First-principles data

r2SCAN on HSE06 geometries gives the F$_\text{i}$–Mg$_\text{In}$ complex in c-In$_2$O$_3$ (charge -1, spin 1/2, on the In site with 6 O at a mean 2.18 Å, about C1 symmetry, nucleus: In with 6 O at 2.15 to 2.28 Å and 1 F at 2.16 Å, 2.18 Å from the atom with the most spin) (remark: a lower, rearranged state exists) a ¹¹⁵In nuclear quadrupole coupling constant of -100 MHz and a Voronoi spin population of the atom of -0.005 electrons.